{"compound": "zinc-blende gallium phosphide", "space_group": "F4̄3m, No. 216", "system": "Mg_Ga-Vac_P pair, energetically preferred configuration in each charge state", "method": "DFT (r2SCAN)", "remark": "not checked against measurements", "P_min (q = 0), lowest principal value of the elastic dipole tensor Pij (P > 0 for expansion) [eV]": -4.9, "second-largest principal component of the elastic dipole tensor for charge state 0 (positive if the defect expands the lattice) [eV]": -3.4, "largest principal value of the elastic dipole tensor in charge state 0 (positive for lattice expansion) [eV]": -3.4}
{"compound": "reaction Ru(acac)3* → Ru(CH3C(O)CC(CH3)O)(acac)2* + H* on Al-terminated RuAl(100) precovered with 1.9 CH3CH(CH2)CH3 per nm²", "system": "1.61 nm² cell, acac: acetylacetonate", "method": "harmonic transition-state theory on RPBE//rev-vdW-DF2", "remark": "any barrier to entering the layer is left out; may be too fast, as any rise to the separated fragments isn't counted", "base-10 logarithm of the reaction probability per incident gas molecule at 300 °C, if not blocked by the layer": -28.6}
{"compound": "SiGe:Cd (F-43m, [Cd] = 1.5×10²¹ cm⁻³, 6.25% of the Ge sublattice)", "system": "neutral dopants arranged periodically in an ordered alloy, fixed undoped r2SCAN cell, without spin-orbit interaction", "method": "TASK on r2SCAN geometries", "remark": "not checked against measurements", "number of valence-band holes per acceptor": 2}
{"compound": "cubic gallium arsenide", "system": "Au_Ga center, energetically preferred configuration in each charge state", "method": "hybrid DFT (HSE06)", "trap level Et − Ev (-/2-) [eV]": 0.71, "pressure dependence of the (-1/-2) level above EV, d(ET − EV)/dP [meV/GPa]": 13, "d[EC − ε(-1/-2)]/dP [meV/GPa]": 104}
{"compound": "amorphous In-Ga-Zn oxide (In:Ga:Zn = 3:1:2)", "system": "O atom (bonded to 2 In and 2 Ga; 3.44 Å from the defect) at an O vacancy with one H 2.0 Å away (charge -1; as H on metal; the missing O was bonded to 3 In; the metals nearest to the vacant site are In at 1.7 Å, In at 1.7 Å, In at 2.2 Å, Ga at 3.6 Å and Ga at 3.6 Å)", "method": "HSE06 on r2SCAN geometries", "remark": "such values missed their lab check; a learned potential made the glass; metals trap two of the electrons, and in HSE06 such forms are almost never as stable as charge +1", "electric quadrupole coupling constant C_Q of the O-17 nucleus [MHz]": -2.87}
{"compound": "Ru in place of Ni at the NiAl(110)/AlN(0001̄) (wurtzite, N-terminated) coincidence interface", "system": "energetically preferred site, 0.93 nm² of interface per solute atom, 8:11 surface cells matched at 12.4°, mismatch strain of 3.7% and -2.7% taken up by AlN", "method": "DFT (r2SCAN)", "remark": "an idealized interface, with no sites tried inside the AlN", "distance from the Ru solute to the nearest Al atom [Å]": 2.44, "distance from the Ru solute to the nearest Ni atom [Å]": 2.73, "Bader charge of the Ru solute [e]": -3.10, "Voronoi volume of the Ru solute [Å^3]": 12.3}
{"compound": "diffusion of the pair of substitutional Cl and a vacancy on Si sites along the Σ5 (210)[001] symmetric tilt grain boundary in fluorite NiSi2", "method": "DFT (r2SCAN)", "remark": "not checked against measurements", "defect formation energy at the boundary minus that of the same defect in bulk NiSi₂ [eV]": -1.28}
{"compound": "the reaction Mo((CH3)3CN)2(N(CH3)2)2* → Mo(CH3C(CH2)(CH3)N)((CH3)3CN)(N(CH3)2)2* + H* on Si-terminated tetragonal MoSi2(112) precovered with 3.6 I per nm²", "system": "1.65 nm² cell", "method": "rev-vdW-DF2", "remark": "this method missed its lab check on clean surfaces' barriers; the barrier may be too high, as the path starts above the reactants' lowest state; any barrier to entering the layer is left out", "transition-state energy referenced to the vapor-phase reactant [eV]": -0.64}
{"compound": "α-cristobalite SiO₂(101) slab with single (Q3) silanols at a coverage of 4.9 nm⁻²", "system": "C atom (in a molecule with no bond to the surface; bonded to 2 H, N and C) of intact adsorbed HNEtMe, surface concentration Γ = 0.61 nm⁻²", "method": "HSE06 ΔSCF on r2SCAN+rVV10 geometries", "remark": "not checked against measurements; at best metastable, as a reacted form is lower", "core-level C 1s binding-energy shift (relative to C bonded to 2 H, N and C in gaseous HNEtMe) [eV]": 0.31}
{"compound": "β-Si₃N₄(0001) surface terminated with 6.0 NH₂ and 6.0 NH per nm²", "system": "band of the skeletal bend at C bonded to three C and Hf (mixed with the skeletal bend at CH bonded to two C and Hf; the higher in wavenumber of 2 such; 3 modes per cell) at the reacting site after the step N-H* + Hf(MeCp)2Me(OMe) → N-Hf(MeCp)2(OMe)* + CH4, in-plane cell area of 1.5 nm²", "method": "r2SCAN+rVV10", "remark": "such values missed their lab check in r2SCAN+rVV10; the product may have lower forms", "min. harmonic freq. in the band [cm-1]": 631, "harmonic wave number of the uppermost mode in the band [cm-1]": 645}
{"compound": "amorphous oxide with a metal composition of In:Ga:Zn = 2:1:3", "system": "O atom (bonded to 1 In, 1 Ga and 1 Zn; 3.09 Å from the defect) at an O vacancy holding one H (charge +1; as H on metal; the missing O was bonded to 1 Ga and 3 Zn; nearest metals Zn at 1.8 Å, Zn at 2.0 Å, Zn at 2.3 Å, Ga at 2.9 Å and Zn at 3.4 Å)", "method": "LAK on r2SCAN geometries", "remark": "such values missed their lab check; a learned potential made the glass", "electric quadrupole coupling constant C_Q of the O-17 nucleus [MHz]": 5.22}
{"compound": "bare θ-TaN(0001), ending in Ta", "system": "ordered monolayer of the carboxylic acid C7H6O2 (R-COOH → RCOO* + ½ H2, R = phenyl)", "method": "r2SCAN+rVV10 on rev-vdW-DF2 geometries", "remark": "not checked against measurements; the uncoated surface has a lower, rebuilt form; a small difference, which magnifies errors; at one density or more, a carboxylate has bent over, and binds through its carbon too; at one density or more, a ring has leant over, and binds through its carbons", "ΔE_rxn per additional molecule for a coverage change from 3.36 to 3.84 nm⁻² (exothermic if negative) [eV]": -3.3}
{"compound": "fluorite calcium fluoride", "system": "Vac_Ca center, total spin moment of 1 μB in the -1 charge state and 0 μB in the -2 charge state", "method": "DD-r2SCAN", "trap level Et − Ev (-/2-) [eV]": 3.91, "trap depth Ec − Et (-/2-) [eV]": 8.85}
{"compound": "surface reaction Ir(acac)(CO)₂* → Ir(acac)(CO)* + CO* at the Ir(100) surface", "system": "acac: acetylacetonate", "method": "harmonic transition-state theory on RPBE//rev-vdW-DF2", "remark": "the barrier may be too low, as DFT didn't follow the whole path; it probably has a faster way to split", "log10 of the forward rate constant in s⁻¹ at 200 °C": 13.0, "log10 of the forward rate constant in s⁻¹ at 300 °C": 13.1, "log10 of the forward rate constant in s⁻¹ at 400 °C": 13.1, "log10(k_rev/s⁻¹) at 300 °C, per site at unit coverages": 6.6, "log10 of the reaction probability per gas-surface collision at 300 °C": 0.0}
{"compound": "crystalline Al(hfac)3", "system": "molecular crystal, P21/c symmetry, primitive-cell Z = 4, hypothetical structure with the Cr analogue as template", "method": "rev-vdW-DF2", "remark": "this method missed its lab check on differences between like compounds; melting and decomposition are ignored; this method overstates metal-organics' vapor pressures, on average over tenfold; a very soft mode may overstate the entropy and pressure; this functional's sublimation energies depend on the pseudopotentials", "log10 of the -25 °C saturation vapor pressure in Pa": -2.2, "log10 of the 25 °C saturation vapor pressure in Pa": 1.9}
{"compound": "Ag at the coincidence interface of Mo(110) with N-terminated WC-type TaN(0001)", "system": "one solute atom per 1.05 nm², matched at 15:14 surface cells, rotated by 0.4°, TaN strained by 1.4% and -0.7%", "method": "DFT (r2SCAN)", "remark": "not checked against measurements; an idealized interface, with no sites tried inside the TaN; the fracture surfaces are metastable", "ΔE_seg^s, bulk Mo substitutional site → Mo fracture surface (negative if segregation is favored) [eV]": -2.36}